| formula | system | functional | remark | energy relative to the rutile phase [meV per formula unit] |
|---|---|---|---|---|
| α-PbO2-type TiO2 with 2 La substituted for Ti and 1 O vacancy per 8 formula units | energetically preferred among sampled configurations, mechanically free | HSE06 on r2SCAN+rVV10 geometries | the same calculation in r2SCAN+rVV10 missed its lab check; the rutile cell is probably only metastable; the rutile cell is partly reconstructed; the α-PbO2-type cell is probably only metastable; the α-PbO2-type cell is partly reconstructed; these methods wrongly put other TiO2 phases below rutile; the α-PbO2-type cell's phonons weren't tested | -101.2 |